gas-phase reaction SnH3(OEt) → SnH2(OEt) + H; r2SCAN-D4//PBE0-D3(BJ); bond dissociation enthalpy at 298 K: 294.6 kJ mol⁻¹
gas-phase reaction MnCp(CO)2(NH3) → MnCp(CO)(NH3) + CO; PBE0-D3(BJ) (remark: this method missed its lab check; a ground state's spin is unsure); bond dissociation enthalpy at 298 K: 156.2 kJ mol⁻¹; ΔrS(298 K, 1 bar): 184 J/(mol K)
gas-phase reaction Ti(MeCp)(OH)3 → Ti(MeCp)(OH)2 + OH; PBE0-D3(BJ) (remark: not checked against measurements); bond dissociation enthalpy at 298 K: 381.0 kJ mol⁻¹; ΔrS(298 K, 1 bar): 155 J/(mol K)
the gas-phase reaction WI → W + I; CCSD(T)//PBE0-D3(BJ) (remark: a ground state's spin is unsure); bond dissociation enthalpy at 298 K: 275.6 kJ mol⁻¹
gas-phase reaction As(OiPr)3 → As(OiPr)2 + OiPr; r2SCAN-D4//PBE0-D3(BJ) (remark: not checked against measurements); bond dissociation enthalpy at 298 K: 311.3 kJ mol⁻¹
gas-phase reaction CoCp(CO)(PH3) → CoCp(PH3) + CO; ωB97M-V//PBE0-D3(BJ) (remark: this method missed its lab check; unsure, as CCSD(T) disagrees); bond dissociation enthalpy at 298 K: 104.6 kJ mol⁻¹; reaction Gibbs energy, ΔrG, at T = 298 K and p = 1 bar: 53 kJ mol⁻¹; reaction Gibbs energy, ΔrG, at T = 500 K and p = 1 bar: 18 kJ mol⁻¹; reaction Gibbs energy, ΔrG, at T = 700 K and p = 1 bar: -17 kJ mol⁻¹
gas-phase reaction Co(dmamp)2 → Co(dmamp) + dmamp, dmamp: 1-dimethylamino-2-methyl-2-propoxo; ωB97M(2)//PBE0-D3(BJ) (remark: not checked against measurements; far from the other functionals); bond dissociation enthalpy at 298 K: 517.0 kJ mol⁻¹
gas-phase reaction Si(nPr)(OMe)3 → Si(OMe)3 + nPr; CCSD(T)//PBE0-D3(BJ); bond dissociation enthalpy at 298 K: 392.6 kJ mol⁻¹
gas-phase reaction HfCl3(OAc) → HfCl3 + OAc; ωB97M(2)//PBE0-D3(BJ) (remark: not checked against measurements); bond dissociation enthalpy at 298 K: 550.5 kJ mol⁻¹
gas-phase reaction SiBr2 → SiBr + Br; r2SCAN-D4//PBE0-D3(BJ); bond dissociation enthalpy at 298 K: 361.6 kJ mol⁻¹
gas-phase reaction Pd(OAc)2 → Pd(OAc) + OAc; ωB97M-V//PBE0-D3(BJ) (remark: not checked against measurements); bond dissociation enthalpy at 298 K: 333.0 kJ mol⁻¹; reaction Gibbs energy, ΔrG, at T = 298 K and p = 1 bar: 269 kJ mol⁻¹; reaction Gibbs energy, ΔrG, at T = 500 K and p = 1 bar: 224 kJ mol⁻¹; reaction Gibbs energy, ΔrG, at T = 700 K and p = 1 bar: 180 kJ mol⁻¹
gas-phase reaction Li(iPrCp) → Li + iPrCp; ωB97M-V//PBE0-D3(BJ) (remark: not checked against measurements); bond dissociation enthalpy at 298 K: 350.3 kJ mol⁻¹; reaction Gibbs energy, ΔrG, at T = 298 K and p = 1 bar: 310 kJ mol⁻¹; reaction Gibbs energy, ΔrG, at T = 500 K and p = 1 bar: 282 kJ mol⁻¹; reaction Gibbs energy, ΔrG, at T = 700 K and p = 1 bar: 254 kJ mol⁻¹
the gas-phase reaction Al(SiH3)Cl2 → AlCl2 + SiH3; CCSD(T)//PBE0-D3(BJ) (remark: not checked against measurements); bond dissociation enthalpy at 298 K: 294.9 kJ mol⁻¹
gas-phase reaction Pd(MeCp)(allyl) → Pd(MeCp) + allyl; ωB97M-V//PBE0-D3(BJ) (remark: not checked against measurements; unsure, as CCSD(T) disagrees); bond dissociation enthalpy at 298 K: 279.7 kJ mol⁻¹; reaction Gibbs energy, ΔrG, at T = 298 K and p = 1 bar: 218 kJ mol⁻¹; reaction Gibbs energy, ΔrG, at T = 500 K and p = 1 bar: 176 kJ mol⁻¹; reaction Gibbs energy, ΔrG, at T = 700 K and p = 1 bar: 135 kJ mol⁻¹
gas-phase reaction SiH2(thf) → SiH2 + THF, thf: tetrahydrofuran; ωB97M-V//PBE0-D3(BJ) (remark: not checked against measurements); bond dissociation enthalpy at 298 K: 94.8 kJ mol⁻¹; reaction Gibbs energy, ΔrG, at T = 298 K and p = 1 bar: 51 kJ mol⁻¹; reaction Gibbs energy, ΔrG, at T = 500 K and p = 1 bar: 21 kJ mol⁻¹; reaction Gibbs energy, ΔrG, at T = 700 K and p = 1 bar: -8 kJ mol⁻¹
the gas-phase reaction Cr(CO)5(PH3) → Cr(CO)5 + PH3; PBE0-D3(BJ) (remark: this method missed its lab check); bond dissociation enthalpy at 298 K: 155.9 kJ mol⁻¹; ΔrS(298 K, 1 bar): 158 J/(mol K)